monoclinic VHfSi2O7 (C2), substitutional nitrogen on the oxygen site (N_{O}) (site 1 of 4), 1 in 21 by r²SCAN+D3(BJ)-ATM => total magnetization of the cell 8 μB, largest local magnetic moment (spin contribution) 2.214 μB
cubic GaOsNbMg (F-43m), substitutional scandium on the magnesium site (Sc_{Mg}), 1 in 8 by HSE06 (remark: doubtful) => total magnetization of the cell 0.250 μB, largest local magnetic moment (spin contribution) 0.037 μB
tetragonal GaCd2LiS4 (I-42m), neutral vacancy on the gallium sublattice (V_{Ga}), 32-atom cell by PBEsol+SOC (remark: doubtful) => total magnetization of the cell 0.040 μB, largest local magnetic moment (spin contribution) 0.011 μB
monoclinic AlGa2P3 (Cm), neutral vacancy on the aluminum sublattice (V_{Al}) (site 1 of 2), 36-atom cell by PBEsol (remark: doubtful: the moment doesn't fit the electron count, so bands are partly filled on this k-mesh) => total magnetization of the cell 1.25 μB, largest local magnetic moment (spin contribution) 0.212 μB
ilmenite-type ZnTiO3 (R-3), As substituting for Ti, 1 in 8 by PBEsol => total magnetization of the cell 0.989 μB, largest local magnetic moment (spin contribution) 0.153 μB
YCrO4F (C2/m), Br substituting for O (site 1 of 3), 1 in 16 by r²SCAN+rVV10 => total magnetization of the cell 1 μB, largest local magnetic moment (spin contribution) 0.781 μB
rhombohedral Ag3NO3Se (R3c), substitutional manganese on the silver site (Mn_{Ag}), 1 in 12 by r2SCAN (remark: doubtful: the moment doesn't fit the electron count, so bands are partly filled on this k-mesh) => total magnetization of the cell 5.02 μB, largest local magnetic moment (spin contribution) 4.202 μB
hexagonal barium titanate, substitutional scandium on the titanium site (Sc_{Ti}) (site 1 of 2), 1 in 6 by r²SCAN+D3(BJ) => total magnetization of the cell 1 μB, largest local magnetic moment (spin contribution) 0.126 μB
rhombohedral AlZnAsS (R3m), substitutional cadmium on the aluminum site (Cd_{Al}), 1 in 16 by LDA (remark: doubtful) => total magnetization of the cell 0.381 μB, largest local magnetic moment (spin contribution) 0.059 μB
trigonal VMnInF6 (P312), neutral fluorine self-interstitial (F_{i}), 27-atom cell by PBEsol => total magnetization of the cell 20 μB, largest local magnetic moment (spin contribution) 4.311 μB
tetragonal MnSr2S2F2 (P-4m2), substitutional indium on the manganese site (In_{Mn}), 1 in 4 by r2SCAN => total magnetization of the cell 4.074 μB, largest local magnetic moment (spin contribution) 4.304 μB
CdHgC4N4S4 (I-4), P substituting for S, 12.5% P by PBEsol (remark: doubtful: it relaxed to a cell whose proportions differ from the given one's by over 8%) => total magnetization of the cell 1 μB, largest local magnetic moment (spin contribution) 0.213 μB
silicon diarsenide, neutral vacancy on the arsenic sublattice (V_{As}) (site 3 of 4) in a sheet, 48-atom cell by PBEsol => total magnetization of the cell 0.992 μB, largest local magnetic moment (spin contribution) 0.124 μB
SrCuSF (P4/nmm), Se substituting for F, 1 in 8 by PBEsol (remark: doubtful) => total magnetization of the cell 0.489 μB, largest local magnetic moment (spin contribution) 0.056 μB
orthorhombic strontium tetraborate (Pmn2_1), substitutional germanium on the boron site (Ge_{B}) (site 2 of 2), 1 in 16 by WC => total magnetization of the cell 1 μB, largest local magnetic moment (spin contribution) 0.403 μB
monoclinic lithium fluorosulfonate (C2/m), substitutional nickel on the lithium site (Ni_{Li}), 1 in 8 by rVV10 => total magnetization of the cell 1 μB, largest local magnetic moment (spin contribution) 0.914 μB